Computed values

solid Ti(C18H24N2)(NMe2)2 (C18H24N2 has SMILES CC1(C)CC(C)(C)CC(c2ccc[n-]2)(c2ccc[n-]2)C1), molecular crystal in the P21/c structure, primitive cell of 4 formula units
functional: rev-vdW-DF2
remark: this method missed its lab check on differences between like compounds; this functional's sublimation energies depend on the pseudopotentials
vibrationless sublimation energy Δ<sub>sub</sub>E at 0 K: 146.1 kJ mol⁻¹
latent heat of sublimation at 298 K, estimated by subtracting 2RT from the static energy: 141.2 kJ mol⁻¹
intermolecular cohesive energy (molecules fixed in their crystal conformation): 151.8 kJ mol⁻¹
ΔE<sub>intra</sub> (crystal conformation → relaxed gas-phase conformation): -5.6 kJ mol⁻¹

solid Ti(C8H13O3)2(OiPr)2 (C8H13O3 has SMILES CC([O-])=CC(=O)OC(C)(C)C), molecular crystal, space group C2/c, 2 formula units per primitive cell, hypothetical packing copied from the Zr analogue, an ordered model of a disordered crystal
functional: r²SCAN-D4//rev-vdW-DF2
remark: the same calculation in rev-vdW-DF2 missed its lab check on differences between like compounds
vibrationless sublimation energy Δ<sub>sub</sub>E at 0 K: 109.7 kJ mol⁻¹
latent heat of sublimation at 298 K, estimated by subtracting 2RT from the static energy: 104.7 kJ mol⁻¹
change in D4 dispersion energy on sublimation (static, gas minus crystal): 88.3 kJ mol⁻¹

the sublimation Ta4Cl16F4(s) → Ta4Cl16F4(g), molecular crystal, space group I-4, 1 formula unit per primitive cell
functional: r²SCAN+rVV10//rev-vdW-DF2
remark: the same calculation in rev-vdW-DF2 missed its lab check on differences between like compounds
vibrationless sublimation energy Δ<sub>sub</sub>E at 0 K: 148.0 kJ mol⁻¹
ΔH<sub>subl</sub> at T = 298 K: 143.0 kJ mol⁻¹

sublimation Zr2(acac)2(OiPr)6(s) → Zr2(acac)2(OiPr)6(g), molecular crystal in the P-1 structure, primitive cell of 1 formula unit
functional: r²SCAN-D4//rev-vdW-DF2
remark: the same calculation in rev-vdW-DF2 missed its lab check on differences between like compounds; the volume may be wrong, to judge by measurements
vibrationless sublimation energy Δ<sub>sub</sub>E at 0 K: 142.5 kJ mol⁻¹
ΔH<sub>subl</sub> at T = 298 K: 140.8 kJ mol⁻¹
change in D4 dispersion energy on sublimation (static, gas minus crystal): 106.6 kJ mol⁻¹

solid Sn(C9H16NS2)2(C4H9)2 (C9H16NS2 has SMILES CCN(C(=S)[S-])C1CCCCC1, C4H9 has SMILES [CH2-]CCC), molecular crystal, sp. gr. P-1, Z<sub>prim</sub> = 2, one ordered configuration of the disordered crystal
functional: rev-vdW-DF2
remark: this method missed its lab check on differences between like compounds; this functional's sublimation energies depend on the pseudopotentials
vibrationless sublimation energy Δ<sub>sub</sub>E at 0 K: 215.7 kJ mol⁻¹
latent heat of sublimation at 298 K, estimated by subtracting 2RT from the static energy: 210.8 kJ mol⁻¹
intermolecular cohesive energy (molecules fixed in their crystal conformation): 238.2 kJ mol⁻¹
ΔE<sub>intra</sub> (crystal conformation → relaxed gas-phase conformation): -22.5 kJ mol⁻¹

sublimation Zn4(C2H7N2)4(Et)4(s) → Zn4(C2H7N2)4(Et)4(g) (C2H7N2 has SMILES CN(C)[NH-]), molecular crystal in the P21/c structure, primitive cell of 4 formula units
functional: r²SCAN+rVV10//rev-vdW-DF2
remark: the same calculation in rev-vdW-DF2 missed its lab check on differences between like compounds
vibrationless sublimation energy Δ<sub>sub</sub>E at 0 K: 171.6 kJ mol⁻¹
latent heat of sublimation at 298 K, estimated by subtracting 2RT from the static energy: 166.6 kJ mol⁻¹

ZrBr<sub>4</sub> in the solid state, molecular crystal, space group Pa-3, 8 formula units per primitive cell, hypothetical packing copied from the Ti analogue
functional: r²SCAN-D4//rev-vdW-DF2
remark: the same calculation in rev-vdW-DF2 missed its lab check on differences between like compounds; the real compound may be bridged, and far less volatile
vibrationless sublimation energy Δ<sub>sub</sub>E at 0 K: 52.8 kJ mol⁻¹
ΔH<sub>subl</sub> at T = 298 K: 47.8 kJ mol⁻¹
change in D4 dispersion energy on sublimation (static, gas minus crystal): 33.7 kJ mol⁻¹

solid Mo(C10H9)(allyl)(CO)2 (C10H9 has SMILES Cc1cc2cccc[c-]2c1), molecular crystal in the P21/c structure, primitive cell of 4 formula units
functional: r²SCAN-D4//rev-vdW-DF2
remark: the same calculation in rev-vdW-DF2 missed its lab check on differences between like compounds
vibrationless sublimation energy Δ<sub>sub</sub>E at 0 K: 103.8 kJ mol⁻¹
latent heat of sublimation at 298 K, estimated by subtracting 2RT from the static energy: 98.8 kJ mol⁻¹
change in D4 dispersion energy on sublimation (static, gas minus crystal): 65.4 kJ mol⁻¹

solid Zr(C5H15N2Si)3Cl (C5H15N2Si has SMILES CN(C)[N-][Si](C)(C)C), molecular crystal in the P21/c structure, primitive cell of 4 formula units
functional: r²SCAN-D4//rev-vdW-DF2
remark: the same calculation in rev-vdW-DF2 missed its lab check on differences between like compounds
vibrationless sublimation energy Δ<sub>sub</sub>E at 0 K: 122.2 kJ mol⁻¹
latent heat of sublimation at 298 K, estimated by subtracting 2RT from the static energy: 117.2 kJ mol⁻¹
change in D4 dispersion energy on sublimation (static, gas minus crystal): 80.9 kJ mol⁻¹

Ti(NO<sub>3</sub>)<sub>4</sub> in the solid state, molecular crystal in the P21/c structure, primitive cell of 4 formula units
functional: rev-vdW-DF2
remark: this method missed its lab check on differences between like compounds; this functional's sublimation energies depend on the pseudopotentials
vibrationless sublimation energy Δ<sub>sub</sub>E at 0 K: 75.5 kJ mol⁻¹
ΔH<sub>subl</sub> at T = 298 K: 70.3 kJ mol⁻¹
intermolecular cohesive energy (molecules fixed in their crystal conformation): 78.1 kJ mol⁻¹
ΔE<sub>intra</sub> (crystal conformation → relaxed gas-phase conformation): -2.6 kJ mol⁻¹

sublimation Ga2(C7H10F6NO2)2(Me)4(s) → Ga2(C7H10F6NO2)2(Me)4(g) (C7H10F6NO2 has SMILES COCCNCC([O-])(C(F)(F)F)C(F)(F)F), molecular solid, P21/c, 2 f.u. per primitive cell, assumed isostructural with the indium analogue
functional: PBE0-D4//rev-vdW-DF2
remark: the same calculation in rev-vdW-DF2 missed its lab check on differences between like compounds; the molecule's bonds changed as the crystal relaxed, so its structure may be wrong; the molecule's bonding changes as it leaves the crystal
vibrationless sublimation energy Δ<sub>sub</sub>E at 0 K: 145.5 kJ mol⁻¹
latent heat of sublimation at 298 K, estimated by subtracting 2RT from the static energy: 140.5 kJ mol⁻¹
change in D4 dispersion energy on sublimation (static, gas minus crystal): 130.9 kJ mol⁻¹

solid Zr(C14H25N2)2(NMe2)2 (C14H25N2 has SMILES CC(=NC1CCCCC1)[N-]C1CCCCC1), molecular crystal, space group P21/c, 4 formula units per primitive cell
functional: r²SCAN+rVV10//rev-vdW-DF2
remark: the same calculation in rev-vdW-DF2 missed its lab check on differences between like compounds
vibrationless sublimation energy Δ<sub>sub</sub>E at 0 K: 188.1 kJ mol⁻¹
latent heat of sublimation at 298 K, estimated by subtracting 2RT from the static energy: 183.1 kJ mol⁻¹

solid Hf(C13H21)(Me)3 (C13H21 has SMILES CC(C)(C)c1cc[c-](C(C)(C)C)c1), molecular crystal, space group P21/c, 4 formula units per primitive cell
functional: r²SCAN-D4//rev-vdW-DF2
remark: the same calculation in rev-vdW-DF2 missed its lab check on differences between like compounds
vibrationless sublimation energy Δ<sub>sub</sub>E at 0 K: 84.2 kJ mol⁻¹
latent heat of sublimation at 298 K, estimated by subtracting 2RT from the static energy: 79.3 kJ mol⁻¹
change in D4 dispersion energy on sublimation (static, gas minus crystal): 60.9 kJ mol⁻¹

sublimation Ga2(C7H17N2)2H4(s) → Ga2(C7H17N2)2H4(g) (C7H17N2 has SMILES CN(C)CC(C)(C)C[NH-]), molecular crystal in the P21/c structure, primitive cell of 2 formula units
functional: r²SCAN+rVV10//rev-vdW-DF2
remark: the same calculation in rev-vdW-DF2 missed its lab check on differences between like compounds
vibrationless sublimation energy Δ<sub>sub</sub>E at 0 K: 140.2 kJ mol⁻¹
latent heat of sublimation at 298 K, estimated by subtracting 2RT from the static energy: 135.3 kJ mol⁻¹

sublimation 1/2 Al2(OSiMe3)2Cl4(s) → AlC3Cl2H9OSi(g), molecular crystal in the P21/c structure, primitive cell of 2 formula units
functional: rev-vdW-DF2
remark: this method missed its lab check on differences between like compounds; this functional's sublimation energies depend on the pseudopotentials
vibrationless sublimation energy Δ<sub>sub</sub>E at 0 K: 196.5 kJ mol⁻¹
ΔH<sub>subl</sub> at T = 298 K: 190.4 kJ mol⁻¹

solid Rh(C5Me5)(cod), molecular solid, P21/c, 4 f.u. per primitive cell, assumed isostructural with the cobalt analogue
functional: r²SCAN-D4//rev-vdW-DF2
remark: the same calculation in rev-vdW-DF2 missed its lab check on differences between like compounds
vibrationless sublimation energy Δ<sub>sub</sub>E at 0 K: 101.9 kJ mol⁻¹
ΔH<sub>subl</sub> at T = 298 K: 96.9 kJ mol⁻¹
change in D4 dispersion energy on sublimation (static, gas minus crystal): 71.5 kJ mol⁻¹

sublimation Li2(hmds)2(C4H10O)2(s) → Li2(hmds)2(C4H10O)2(g) (C4H10O has SMILES CCOCC), molecular crystal in the P-4n2 structure, primitive cell of 2 formula units
functional: PBE0-D4//rev-vdW-DF2
remark: the same calculation in rev-vdW-DF2 missed its lab check on differences between like compounds
vibrationless sublimation energy Δ<sub>sub</sub>E at 0 K: 125.1 kJ mol⁻¹
latent heat of sublimation at 298 K, estimated by subtracting 2RT from the static energy: 120.1 kJ mol⁻¹
change in D4 dispersion energy on sublimation (static, gas minus crystal): 144.8 kJ mol⁻¹

the sublimation 1/2 Al2(C7H8NO)2(Me)4(s) → AlC9H14NO(g) (C7H8NO has SMILES CC([O-])c1ccccn1), molecular crystal, space group P2/c, 2 formula units per primitive cell, hypothetical packing copied from the Ga analogue
functional: r²SCAN+rVV10//rev-vdW-DF2
remark: the same calculation in rev-vdW-DF2 missed its lab check on differences between like compounds
vibrationless sublimation energy Δ<sub>sub</sub>E at 0 K: 155.7 kJ mol⁻¹
latent heat of sublimation at 298 K, estimated by subtracting 2RT from the static energy: 150.8 kJ mol⁻¹

solid Zn(C8H17N2)2 (C8H17N2 has SMILES C=C([N-]N(C)C)C(C)(C)C), molecular crystal, space group P-1, 2 formula units per primitive cell
functional: PBE0-D4//rev-vdW-DF2
remark: the same calculation in rev-vdW-DF2 missed its lab check on differences between like compounds
vibrationless sublimation energy Δ<sub>sub</sub>E at 0 K: 98.6 kJ mol⁻¹
latent heat of sublimation at 298 K, estimated by subtracting 2RT from the static energy: 93.6 kJ mol⁻¹
change in D4 dispersion energy on sublimation (static, gas minus crystal): 115.1 kJ mol⁻¹

sublimation of 1/2 mol of solid Nb<sub>2</sub>Cl<sub>10</sub> to give 1 mol of gaseous NbCl<sub>5</sub>, molecular crystal in the P21/c structure, primitive cell of 2 formula units
functional: r²SCAN-D4//rev-vdW-DF2
remark: the same calculation in rev-vdW-DF2 missed its lab check on differences between like compounds
vibrationless sublimation energy Δ<sub>sub</sub>E at 0 K: 71.0 kJ mol⁻¹
ΔH<sub>subl</sub> at T = 298 K: 66.2 kJ mol⁻¹

solid-to-gas transition of AlCl3, 2-formula-unit primitive cell of the layered C2/m crystal
functional: PBE0-D4//rev-vdW-DF2
remark: the same calculation in rev-vdW-DF2 missed its lab check on differences between like compounds
vibrationless sublimation energy Δ<sub>sub</sub>E at 0 K: 136.3 kJ mol⁻¹
ΔH<sub>subl</sub> at T = 298 K: 132.1 kJ mol⁻¹
change in D4 dispersion energy on sublimation (static, gas minus crystal): 69.6 kJ mol⁻¹

solid Zn(C9H16NO2)2 (C9H16NO2 has SMILES COCCCN=C(C)C=C(C)[O-]), molecular crystal in the P2/c structure, primitive cell of 2 formula units
functional: r²SCAN-D4//rev-vdW-DF2
remark: the same calculation in rev-vdW-DF2 missed its lab check on differences between like compounds
vibrationless sublimation energy Δ<sub>sub</sub>E at 0 K: 158.6 kJ mol⁻¹
ΔH<sub>subl</sub> at T = 298 K: 154.3 kJ mol⁻¹
change in D4 dispersion energy on sublimation (static, gas minus crystal): 96.0 kJ mol⁻¹

solid Ta(acac)(OEt)4, molecular crystal in the P21/c structure, primitive cell of 4 formula units
functional: PBE0-D4//rev-vdW-DF2
remark: the same calculation in rev-vdW-DF2 missed its lab check on differences between like compounds
vibrationless sublimation energy Δ<sub>sub</sub>E at 0 K: 110.6 kJ mol⁻¹
latent heat of sublimation at 298 K, estimated by subtracting 2RT from the static energy: 105.7 kJ mol⁻¹
change in D4 dispersion energy on sublimation (static, gas minus crystal): 109.2 kJ mol⁻¹

sublimation 1/2 Al2(C12H27O4Si)2(Me)4(s) → AlC14H33O4Si(g) (C12H27O4Si has SMILES CC(C)(C)O[Si]([O-])(OC(C)(C)C)OC(C)(C)C), molecular crystal, space group Pnn2, 2 formula units per primitive cell
functional: r²SCAN-D4//rev-vdW-DF2
remark: the same calculation in rev-vdW-DF2 missed its lab check on differences between like compounds
vibrationless sublimation energy Δ<sub>sub</sub>E at 0 K: 152.9 kJ mol⁻¹
latent heat of sublimation at 298 K, estimated by subtracting 2RT from the static energy: 148.0 kJ mol⁻¹